First-principles data

PBEsol run on NaLiZnS2 (Cm), on the lattice of NaLiMnS2 finished: shear modulus (Hill average) = 25.21 GPa, Young's modulus (Hill average) = 62.91 GPa, Poisson's ratio (Hill average) = 0.248, longitudinal speed of sound in a polycrystal = 5.067 km/s, transverse speed of sound in a polycrystal = 2.934 km/s, elastic Debye temperature = 369.4 K
SevenNet-l3i5 (machine-learned potential) run on Bi2 Cs1 Nb1 Se6 (C2/m, No. 12) (remark: doubtful: it relaxed to a cell whose proportions differ from the given one's by over 8%) finished: shear modulus (Hill average) = 4.32 GPa, Young's modulus (Hill average) = 11.61 GPa, Poisson's ratio (Hill average) = 0.343, longitudinal speed of sound in a polycrystal = 1.867 km/s, transverse speed of sound in a polycrystal = 0.914 km/s, elastic Debye temperature = 92.67 K
PET-OMat-S (machine-learned potential) run on Ba2 Ni2 Pd2 Sb3 (I-4m2, No. 119) finished: shear modulus (Hill average) = 24.65 GPa, Young's modulus (Hill average) = 65.59 GPa, elastic constant C11 = 99.26 GPa, elastic constant C12 = 35.17 GPa, elastic constant C13 = 52.74 GPa, elastic constant C33 = 105.4 GPa
PET-OMAD-S+D3(BJ) (machine-learned potential) run on Be1 Te4 Zn3 (I-42m, No. 121) finished: shear modulus (Hill average) = 27.99 GPa, Young's modulus (Hill average) = 72.09 GPa, elastic constant C11 = 81.11 GPa, elastic constant C12 = 44.59 GPa, elastic constant C13 = 44.67 GPa, elastic constant C33 = 79.48 GPa
PET-OMat-S (machine-learned potential) run on Pt1 Si1 Ti1 (P-62m, No. 189) finished: shear modulus (Hill average) = 77.87 GPa, Young's modulus (Hill average) = 204.7 GPa, energy relative to the Pnma structure = 51.55 meV/atom, Poisson's ratio (Hill average) = 0.314, longitudinal speed of sound in a polycrystal = 5.368 km/s, transverse speed of sound in a polycrystal = 2.795 km/s
MACE-MPA-0 (machine-learned potential) run on Ge1 Si1 Y1 (Cmcm, No. 63) finished: shear modulus (Hill average) = 45.89 GPa, Young's modulus (Hill average) = 113.5 GPa, Poisson's ratio (Hill average) = 0.237, longitudinal speed of sound in a polycrystal = 5.145 km/s, transverse speed of sound in a polycrystal = 3.019 km/s, elastic Debye temperature = 362.0 K
r²SCAN run on Ca8 Pd1 (Fm-3m, No. 225) finished: shear modulus (Hill average) = 10.37 GPa, Young's modulus (Hill average) = 26.53 GPa, elastic constant C11 = 28.77 GPa, elastic constant C12 = 15.57 GPa, elastic constant C44 = 14.05 GPa
PET-MAD-S 1.6 (machine-learned potential) run on Be4 Cd1 Te5 (P3m1, No. 156) finished: shear modulus (Hill average) = 29.56 GPa, Young's modulus (Hill average) = 73.98 GPa, elastic constant C11 = 87.06 GPa, elastic constant C12 = 29.39 GPa, elastic constant C13 = 24.16 GPa, elastic constant C33 = 120.0 GPa
SevenNet-l3i5 (machine-learned potential) run on Co2 In3 Y3 (P-62m, No. 189) finished: shear modulus (Hill average) = 20.34 GPa, Young's modulus (Hill average) = 55.59 GPa, elastic constant C11 = 103.0 GPa, elastic constant C12 = 63.64 GPa, elastic constant C13 = 58.85 GPa, elastic constant C33 = 72.50 GPa
r²SCAN run on Ba2VInAl2S8 (P-42m) finished: shear modulus (Hill average) = 16.95 GPa, Young's modulus (Hill average) = 43.50 GPa, elastic constant C11 = 55.54 GPa, elastic constant C12 = 17.09 GPa, elastic constant C13 = 16.99 GPa, elastic constant C33 = 95.39 GPa
MACE-MPA-0 (machine-learned potential) run on FeNi5 (C2/m) finished: shear modulus (Hill average) = 90.57 GPa, Young's modulus (Hill average) = 235.9 GPa, Poisson's ratio (Hill average) = 0.302, longitudinal speed of sound in a polycrystal = 6.054 km/s, transverse speed of sound in a polycrystal = 3.223 km/s, elastic Debye temperature = 480.8 K
PET-OMat-S (machine-learned potential) run on Cr3 Sn1 (Pm-3n, No. 223) finished: shear modulus (Hill average) = 81.00 GPa, Young's modulus (Hill average) = 215.4 GPa, elastic constant C11 = 341.2 GPa, elastic constant C12 = 144.9 GPa, elastic constant C44 = 71.24 GPa, Poisson's ratio (Hill average) = 0.329
SevenNet-0 (machine-learned potential) run on Ti2TaNi (Ama2) finished: shear modulus (Hill average) = 33.59 GPa, Young's modulus (Hill average) = 93.99 GPa, Poisson's ratio (Hill average) = 0.399, longitudinal speed of sound in a polycrystal = 4.717 km/s, transverse speed of sound in a polycrystal = 1.933 km/s, elastic Debye temperature = 261.3 K
PET-OMAD-S (machine-learned potential) run on Pd1 Zn4 (Immm, No. 71) finished: shear modulus (Hill average) = 38.89 GPa, Young's modulus (Hill average) = 105.0 GPa, Poisson's ratio (Hill average) = 0.349, longitudinal speed of sound in a polycrystal = 4.362 km/s, transverse speed of sound in a polycrystal = 2.099 km/s, elastic Debye temperature = 292.6 K
PET-OMat-S (machine-learned potential) run on B2 Co1 Fe1 (Amm2, No. 38) finished: shear modulus (Hill average) = 143.9 GPa, Young's modulus (Hill average) = 368.5 GPa, Poisson's ratio (Hill average) = 0.280, longitudinal speed of sound in a polycrystal = 8.089 km/s, transverse speed of sound in a polycrystal = 4.469 km/s, elastic Debye temperature = 745.7 K
PET-OMat-S (machine-learned potential) run on TiMo4Ge3 (I4/mmm), on the lattice of TiRu4Ge3 finished: shear modulus (Hill average) = 72.85 GPa, Young's modulus (Hill average) = 200.1 GPa, elastic constant C11 = 407.8 GPa, elastic constant C12 = 136.5 GPa, elastic constant C13 = 243.6 GPa, elastic constant C33 = 306.4 GPa